Within PBEsol, anti-K2NiF4-type Ca$_{4}$Bi$_{2}$O (uniaxially strained by +3% along [001], zero transverse strain) is found to have an average nearest-neighbour interatomic distance of 2.740 Å, a distance from bismuth to the closest atom in its first coordination shell of 3.306 Å and a longest center-to-vertex distance in the Bi coordination polyhedron of 3.346 Å.

NiW$_{3}$ in Fm$\bar{3}$m, No. 225 (lattice fixed to that of TaW$_{3}$) was studied in LDA, where its average nearest-neighbour interatomic distance equals 2.733 Å and its mean distance between the nickel site and the 8 closest atoms equals 2.733 Å.

Cd$_{4}$GeS$_{6}$ in Cc, No. 9 (lattice fixed to that of Cd$_{4}$SiS$_{6}$) was studied in PBEsol, where its average nearest-neighbour interatomic distance equals 2.373 Å and its mean distance between the germanium site and the 4 closest atoms equals 2.208 Å.

CuIn in R$\bar{3}$m, No. 166 (lattice fixed to that of AuIn) was studied in PBEsol, where its average nearest-neighbour interatomic distance equals 2.824 Å and its mean distance between the copper site and the 6 closest atoms equals 2.824 Å.

Within PBE, CdScInO$_{4}$ in R3m, No. 160 (uniaxially strained by +3% along [0001], zero transverse strain) is found to have an average nearest-neighbour interatomic distance of 2.159 Å, a distance from cadmium to the closest atom in its first coordination shell of 2.228 Å and a longest center-to-vertex distance in the Cd coordination polyhedron of 2.241 Å.

Within PBEsol, GeOSe in P213 (on the lattice of ZrOSe) is found to have an average nearest-neighbour interatomic distance of 2.208 Å and a mean distance between the germanium site and the 3 closest atoms of 2.086 Å.

Within LDA, a two-dimensional structure of BiSbSe$_{3}$ is found to have an average nearest-neighbour interatomic distance of 2.812 Å, a distance between the outermost atomic planes of 6.917 Å, a unit cell dimension a of 4.024 Å, a unit cell dimension b of 6.987 Å and an avg. 1NN shell distance (Se site) of 2.896 Å.

Within LDA, CdZnTe$_{2}$ in R3m, No. 160 (-2.25% (0001) biaxial strain, out-of-plane dimension fixed) is found to have an average nearest-neighbour interatomic distance of 2.608 Å, a distance from cadmium to the closest atom in its first coordination shell of 2.706 Å and a longest center-to-vertex distance in the Cd coordination polyhedron of 2.726 Å.

MoZrCN in P4/mmm, No. 123 (lattice fixed to that of HfZrCN) was studied in PBEsol, where its average nearest-neighbour interatomic distance equals 2.290 Å and its mean distance between the molybdenum site and the 6 closest atoms equals 2.290 Å.

BaCdF$_{2}$Cl$_{2}$ in R$\bar{3}$m, No. 166 (lattice fixed to that of BaHgF$_{2}$Cl$_{2}$) was studied in PBEsol, where its average nearest-neighbour interatomic distance equals 2.433 Å.

Within r²SCAN, HfTi$_{3}$O$_{8}$ in Immm, No. 71 (+3.6% (001) biaxial strain, out-of-plane dimension fixed) is found to have an average nearest-neighbour interatomic distance of 2.008 Å, a distance from titanium to the closest atom in its first coordination shell of 1.990 Å and a longest center-to-vertex distance in the Ti coordination polyhedron of 2.064 Å.

Within PBEsol, In$_{6}$GaP$_{7}$ in R3m, No. 160 (lattice fixed to that of In$_{6}$GaAs$_{7}$) is found to have an average nearest-neighbour interatomic distance of 2.592 Å and a mean distance between the phosphorus site and the 4 closest atoms of 2.613 Å.

Within rev-vdW-DF2, PbSiCSn in R3m (on the lattice of GeSiCSn) is found to have an average nearest-neighbour interatomic distance of 2.185 Å and an avg. 1NN shell distance (Pb site) of 2.732 Å.

BiSb$_{3}$SeTe$_{5}$ in Cm, No. 8 (+2.4% (010) biaxial strain, out-of-plane dimension fixed) was studied in PBE+D3(BJ), where its average nearest-neighbour interatomic distance equals 2.994 Å, its distance from antimony to the closest atom in its first coordination shell equals 2.846 Å and its longest center-to-vertex distance in the Sb coordination polyhedron equals 3.256 Å.

Within PBE, L12 ScAl$_{3}$ (+1.5% (001) biaxial strain, out-of-plane dimension fixed) is found to have an average nearest-neighbour interatomic distance of 2.925 Å, a distance from scandium to the closest atom in its first coordination shell of 2.925 Å and a longest center-to-vertex distance in the Sc coordination polyhedron of 2.947 Å.

Hg$_{2}$SSe in P3m1, No. 156 (lattice fixed to that of Cd$_{2}$SSe) was studied in r²SCAN, where its average nearest-neighbour interatomic distance equals 2.576 Å and its mean distance between the mercury site and the 4 closest atoms equals 2.604 Å.

Within PBE, W3MoB8 in P3m1 (+1.6% uniaxial strain along [0001], other dimensions held) is found to have an average nearest-neighbour interatomic distance of 1.946 Å, a distance from tungsten to the closest atom in its first coordination shell of 2.234 Å and a longest center-to-vertex distance in the W coordination polyhedron of 2.402 Å.

Within PBE, Bi$_{3}$AsO$_{7}$ in P$\bar{1}$, No. 2 (+1% (001) biaxial strain, out-of-plane dimension fixed) is found to have an average nearest-neighbour interatomic distance of 2.010 Å, a distance from arsenic to the closest atom in its first coordination shell of 1.843 Å and a longest center-to-vertex distance in the As coordination polyhedron of 1.989 Å.

WMoS$_{2}$Te$_{2}$ in P3m1, No. 156 (uniaxially strained by +1.6% along [1$\bar{1}$00], zero transverse strain) was studied in rev-vdW-DF2, where its average nearest-neighbour interatomic distance equals 2.534 Å, its distance from molybdenum to the closest atom in its first coordination shell equals 2.438 Å and its longest center-to-vertex distance in the Mo coordination polyhedron equals 2.728 Å.

Within PBE, orthorhombic BaTiO$_{3}$ (uniaxially strained by +4.5% along [100], zero transverse strain) is found to have an average nearest-neighbour interatomic distance of 2.083 Å, a distance from titanium to the closest atom in its first coordination shell of 1.844 Å and a longest center-to-vertex distance in the Ti coordination polyhedron of 2.265 Å.

Within PBEsol, PbGe$_{3}$ in P6$_{3}$mc, No. 186 (lattice fixed to that of SnGe$_{3}$) is found to have an average nearest-neighbour interatomic distance of 2.497 Å and a mean distance between the lead site and the 4 closest atoms of 2.630 Å.

A sheet of WSSe (on the lattice of TiSSe) was studied in PBEsol, where its average nearest-neighbour interatomic distance equals 2.477 Å, its distance between the outermost atomic planes equals 3.135 Å and its mean distance between the tungsten site and the 6 closest atoms equals 2.495 Å.

Within rev-vdW-DF2, SnSe in Cmcm, No. 63 (lattice fixed to that of PbSe) is found to have an average nearest-neighbour interatomic distance of 2.733 Å and a mean distance between the tin site and the 5 closest atoms of 3.024 Å.

RuCoCu$_{2}$ in Fm$\bar{3}$m, No. 225 (lattice fixed to that of RuCoAl$_{2}$) was studied in PBE, where its average nearest-neighbour interatomic distance equals 2.541 Å and its mean distance between the copper site and the 8 closest atoms equals 2.541 Å.

BaCa2F6 in P-3m1 (+1.6% biaxial strain in the (0001) plane, other dimensions held) was studied in PBEsol, where its average nearest-neighbour interatomic distance equals 2.381 Å, its distance from fluorine to the closest atom in its first coordination shell equals 2.283 Å and its longest center-to-vertex distance in the F coordination polyhedron equals 3.178 Å.

PbSnS$_{2}$ in Cm, No. 8 (-4.5% (010) biaxial strain, out-of-plane dimension fixed) was studied in PBEsol, where its average nearest-neighbour interatomic distance equals 2.762 Å, its distance from tin to the closest atom in its first coordination shell equals 2.727 Å and its longest center-to-vertex distance in the Sn coordination polyhedron equals 2.824 Å.

Within PBE, a sheet of HfTiSe4 (+2.25% biaxial strain in its plane) is found to have an average nearest-neighbour interatomic distance of 2.621 Å, a distance between the outermost atomic planes of 3.094 Å, a distance from selenium to the closest atom in its first coordination shell of 2.608 Å and a longest center-to-vertex distance in the Se coordination polyhedron of 2.685 Å.

Within r²SCAN, Pb$_{3}$STe$_{2}$ in I4/mmm, No. 139 (+1.6% (001) biaxial strain, out-of-plane dimension fixed) is found to have an average nearest-neighbour interatomic distance of 3.079 Å, a distance from sulfur to the closest atom in its first coordination shell of 2.954 Å and a longest center-to-vertex distance in the S coordination polyhedron of 3.243 Å.

Sc$_{2}$InAlO$_{6}$ in R3, No. 146 (lattice fixed to that of Sc$_{2}$GaAlO$_{6}$) was studied in LDA, where its average nearest-neighbour interatomic distance equals 1.918 Å and its mean distance between the indium site and the 6 closest atoms equals 2.134 Å.

TaWN$_{2}$ in P4/mmm, No. 123 (lattice fixed to that of TaNbN$_{2}$) was studied in r²SCAN, where its average nearest-neighbour interatomic distance equals 2.203 Å and its mean distance between the tungsten site and the 6 closest atoms equals 2.204 Å.

Within PBEsol, a two-dimensional structure of Hf$_{2}$ZrSnS$_{8}$ is found to have an average nearest-neighbour interatomic distance of 2.528 Å, a distance between the outermost atomic planes of 3.152 Å, a unit cell dimension a of 3.613 Å, a unit cell dimension b of 12.59 Å and a mean distance between the zirconium site and the 6 closest atoms of 2.547 Å.

TiPtSi$_{2}$ in P4/mmm, No. 123 (lattice fixed to that of TiNiSi$_{2}$) was studied in PBE, where its average nearest-neighbour interatomic distance equals 2.600 Å and its mean distance between the platinum site and the 12 closest atoms equals 2.632 Å.